otherwise clean Si0.5Ge0.5(001)-2×1, strained to the lattice of Si (−2.0%), reaction BCl* → B* + Cl* (decomposition of an adsorbed fragment; the group's Cl moves to a surface Si atom that is two bonds from its site) bridging the two atoms of one dimer (Si and Si), 2.36 nm² cell by HSE06-D3(BJ)//r²SCAN+rVV10 (remark: r2SCAN+rVV10 missed its lab check on barriers; may be too high, as neighbouring dimers tilt alike at a saddle; one random arrangement of the alloy) => activation energy barrier (Ea) 1.15 eV, reverse activation barrier Ea(rev) 0.68 eV
hydrogen-terminated 4H-SiC(11-20) surface, reaction NH3(g) + H* → NH2* + H2(g) (exchange with a surface group; the two bonds swap partners) at a surface Si atom, 1.07 nm² cell by RPBE//r²SCAN+rVV10 (remark: not checked against measurements) => intrinsic activation energy (adsorbed state to transition state) 2.58 eV, energy of the activated complex with the isolated reactants taken as zero 2.62 eV, backward activation energy from the adsorbed product complex 2.63 eV, effective activation barrier E_eff (maximum height of any state above any preceding state, desorption included) 2.62 eV
α-cristobalite SiO2(101) with 4.9 Si-CH3 per nm², etch step (*O)3Si(CH3) + HF(g) + NH3(g) → (*O)2SiF(CH3) + *OH + NH3(g) (HF breaking the Si-O back bond, with NH3 as the proton's relay), 1.63 nm² cell by RPBE//r²SCAN+rVV10 (remark: r2SCAN+rVV10 missed its lab check on barriers; the saddle may be that of another motion) => barrier height ΔE‡ above the adsorbed pre-reaction complex 1.69 eV, transition-state energy minus the sum of the isolated reactant energies 1.23 eV, backward barrier from the surface-bound products 0.46 eV, ΔE_overall (maximum of later-state minus earlier-state energy, incl. desorption) 1.69 eV
H-covered AlN(0001)-2×2 with N adatoms, reaction B(C2H5)3(g) + H* → B(C2H5)2* + C2H6(g) (exchange with a surface group; the molecule's C atom bonds to the surface group's H atom, and the rest of the molecule stays on the surface) at a surface N adatom, 1.00 nm² cell by rev-vdW-DF2//r²SCAN+rVV10 (remark: not checked against measurements; a higher saddle may lie on the way) => energy barrier from an intermediate 1.22 eV, energy of the activated complex with the isolated reactants taken as zero -0.66 eV, reverse reaction barrier, measured from an intermediate 1.23 eV